vdW-DF3-opt1 gives SSr2Te (space group P4/mmm, tetragonal) a volume per atom of 31.8 A^3/atom. HSE gives ZnTiF6 (space group R-3) a volume per atom of 14.4 A^3/atom.